Calculated properties

When the reaction O-InMe2* + glycol → O-InMe(OCH2CH2OH)* + CH4 (co-reactant's ligand exchange; following O-H* + InMe3 → O-InMe2* + CH4; the grafted In is bonded to one O and one OH of the surface) on low-cristobalite SiO₂(101) carrying 4.9 single (Q³) SiOH groups per 100 Å² (1.63 nm² supercell) is calculated with r2SCAN+rVV10 (remark: not checked against measurements), the E(separated products) − E(separated reactants) is -1.01 eV, the reaction energy at the best site found, after byproduct desorption and relative to the separated reactants is -1.49 eV, the reaction energy ΔE from non-interacting reactants to adsorbed products, desorption not included is -1.22 eV and the energy of desorption of the volatile reaction product is 0.21 eV.

We ran RPBE on r2SCAN geometries on beryllium interstitial in amorphous TiSi (relaxed from the largest voids, site-averaged) (remark: not checked against measurements; a learned potential made the glass) and found that its insertion energy relative to bulk Be is 0.00 eV.

When a ferroelectric Pca2_1 HfO₂(001) film sandwiched between W(110) electrodes under short-circuit conditions (8 cation planes thick, bcc W strained to fit the film, abrupt single-domain model, polarization counted from cubic fluorite, with 1 O removed for each outermost cation at its top interface, polarized away from the top interface, planes counted from the interface that the polarization points away from) is calculated with r2SCAN+rVV10 (remark: not checked against measurements), the polar cation–anion off-centring along the film normal in cation layer 2 is 0.30 Å, the polar cation–anion off-centring along the film normal in cation layer 3 is 0.31 Å, the polar cation–anion off-centring along the film normal in cation layer 4 is 0.31 Å, the polar cation–anion off-centring along the film normal in cation layer 5 is 0.31 Å, the polar cation–anion off-centring along the film normal in cation layer 6 is 0.32 Å and the polar cation–anion off-centring along the film normal in cation layer 7 is 0.32 Å.

When Na diffusing by the vacancy mechanism in OsAl intermetallic [Pm-3m] (at an Os lattice site with a paired Os vacancy, rich limits bounded by the pure elements or by spontaneously forming vacancies, no competing compounds included) is calculated with PBEsol on r2SCAN geometries (remark: the same calculation in r2SCAN missed its lab check; an upper bound; diffusion in real samples may be far faster), the activation energy of diffusion with equilibrium vacancies, Os-rich is 4.06 eV and the activation energy of diffusion with equilibrium vacancies, Al-rich is 3.36 eV.

We ran LDA on a (110) superlattice of perovskite BaTiO3 and BaSnO3 (2 and 2 cation planes in turn, stress-free, space group Pma2, pseudocubic axes a ≤ b, single domain at 0 K and fixed strain) (remark: the same calculation in r2SCAN+rVV10 missed its lab check; the cell is polar, so this may be a frozen ferroelectric's response) and found that its mean static relative permittivity is 36.5, its static εr normal to the layers is 32.8, its static dielectric constant along a is 42.9, its static relative permittivity along the b axis is 42.9 and its εc(0) is 23.5.

When an In atom (neighbours O at 2.08, 2.12, 2.13, 2.15 and 2.17 Å; nearest metal Zn at 3.02 Å; 4.37 Å from the defect) at an O vacancy with one H 2.4 Å away (charge 0; as H on metal; the missing O was bonded to 2 In and 2 Zn; the metals nearest to the vacant site are In at 1.8 Å, In at 2.0 Å, In at 2.5 Å, Zn at 2.5 Å and Zn at 2.8 Å) in a-InGaZnO (In:Ga:Zn = 5:1:6) is calculated with r²SCAN (remark: not checked against measurements; a learned potential made the glass; it may ionize in a larger cell; this method's Ga and In couplings were 30 to 70% too small in two measured radicals; the isotropic part lacks core polarization; this form is never the stable one in HSE06), the isotropic part of the ¹¹⁵In hyperfine tensor is 56.6 MHz, the ¹¹⁵In A-tensor principal value (smallest by absolute value) is 53.6 MHz, the intermediate-magnitude principal value of the ¹¹⁵In hyperfine tensor is 53.8 MHz and the principal ¹¹⁵In hyperfine coupling constant of greatest magnitude is 62.4 MHz.

We ran RPBE on Y/Fe(100) (single adatom) (remark: the same calculation in r2SCAN+rVV10 missed its lab check on metal adatoms) and found that its E_ads (vs. isolated atom, negative = bound) is -3.897 eV.

We ran r2SCAN+rVV10 on the band of the symmetric Mo-C stretch of CH3 bonded to three Mo (mixed with the rock of CH3 bonded to three Mo; one mode per cell) at the reacting site before the step Me* → CH2* + H* (earlier: Me is adsorbed alone) on bare molybdenum (110) substrate (cell area 1.1 nm²) and found that its d_avg of the bonds involved in the stretching mode is 2.344 Å, its bond-parallel Cartesian force constant k∥ between the two bonded atoms is 3.6 eV/Å² and its band composition (share of the assigned motion) is 77 %.

When layered hexagonal (held flat) GaN with P on 4.17% of the anion sites (σ = 0, Ga₄₈P₂N₄₆ supercell) is calculated with r2SCAN+rVV10, the volume per cation site is 23.00 Å³ and the c/a ratio is 1.452.

We ran r²SCAN on the (C_As–C_As) defect complex in CuAu-type InGaAs₂ (In and Ga in alternate (001) planes (the real alloy is mostly random), charge +2, C1 symmetry, atom: one of the defect's two C, with 1 C and 1 Ga as neighbours) and found that its on-site force constant along the stiffest axis (all other atoms fixed) is 79.8 eV/Å², its on-site force constant along the intermediate principal axis (all other atoms fixed) is 3.00 eV/Å² and its on-site IFC (softest axis, other atoms fixed) is 1.87 eV/Å².

We ran transition-state theory with Eckart tunneling on CCSD(T)//ωB97X-D3(BJ) on the addition channel of the gas-phase VOCl₃ + BCl₃ reaction leading to V(BCl₂O)Cl₄ (remark: not checked against measurements; may be far slower at low pressure; its basis overbinds saddles with such heavy atoms, so the barrier is probably too low) and found that its log10 k_HPL at 100 °C (k in cm³/molecule/s) is -24.6, its log10 k_HPL at 200 °C (k in cm³/molecule/s) is -22.7, its log10 k_HPL at 300 °C (k in cm³/molecule/s) is -21.4 and its log10 k_HPL at 400 °C (k in cm³/molecule/s) is -20.5.

We ran r2SCAN+rVV10 on initially bare Si0.5Ge0.5(100), with buckled dimers (p(2×2)), after adsorbing 9.8 O per nm² (1.23 nm² cell) (remark: a rebuilt layer, which a real surface needn't reach; one random arrangement of the alloy) and found that its pre-modification mean Bader charge, lifted surface Ge bonded to 2 added O is 0.02 e and its ⟨q_Bader⟩ after modification, lifted surface Ge bonded to 2 added O is 1.36 e.

We ran HSE06 on the (N_O–V_Al) defect complex in theta-Al₂O₃ (charge 0, spin 1, on the Al site with 4 O at a mean 1.77 Å and the O site with 3 Al at a mean 1.83 Å, about Cs symmetry, nucleus: O with 1 N at 1.27 Å and 2 Al at 1.94 to 1.95 Å, 1.27 Å from the atom with the most spin) and found that its ¹⁷O hyperfine coupling (Axx + Ayy + Azz)/3 is -27.7 MHz, its ¹⁷O dipolar hyperfine coupling T (A∥ = a_iso + 2T) is 16.1 MHz, its ¹⁷O CQ is -8.49 MHz, its quadrupolar asymmetry parameter ηQ is 0.33, its integrated spin magnetization in the atom's Voronoi volume is 0.341 electrons and its site-projected net spin of s character (PAW sphere) is 0.008 electrons.

We ran r2SCAN+rVV10 with PBEsol's Born charges and ε∞ on KNbO₃ (perovskite) ((111)-oriented film under -2% biaxial strain, space group R3m, pseudocubic axes with a ≤ b ≤ c, single domain, 0 K, constant strain) (remark: this method missed its lab check; the cell is polar, so this may be a frozen ferroelectric's response; r2SCAN+rVV10 missed a lab check of how strain shifts anatase's soft mode) and found that its through-thickness polarization induced by a 1 MV/cm field (polarity with the stronger response) is 3.69 μC/cm² and its energy stored per unit volume at a through-thickness field of 1 MV/cm of the softer polarity is 1.91 J/cm³.

We ran harmonic transition-state theory on r2SCAN+rVV10//rev-vdW-DF2 on TiCl₄(ads) → TiCl₃(ads) + Cl(ads) on C54 TiSi₂(111) (Si termination, N(CH₃)₂ precoverage 3.7 nm⁻²) (surface cell area 1.36 nm²) (remark: the same calculation in rev-vdW-DF2 missed its lab check on clean surfaces' barriers; the surface itself rearranges; the layer rearranges into a higher form than its reference, and a lower one may exist; may be too fast, as any rise to the separated fragments isn't counted) and found that its log10(kf/s⁻¹) at 200 °C is -1.6, its log10(kf/s⁻¹) at 300 °C is 0.6, its log10(kf/s⁻¹) at 400 °C is 2.1 and its log10 of the reactive sticking probability at 300 °C, assuming no blocking by the layer is -8.6.

When a Mg_Sc center in bixbyite Sc₂O₃ (Sc site, CN = 6 (O), d_avg = 2.12 Å, M = 1 μB (q = 0), 0 μB (q = -1), metastable at q = 0) is calculated with HISS (remark: the same atoms are lower as another defect), the configuration-coordinate difference ΔQ between the q = 0 and q = -1 equilibrium geometries is 2.25 amu^½ Å and the largest atomic displacement between the 0 and -1 charge states is 0.22 Å.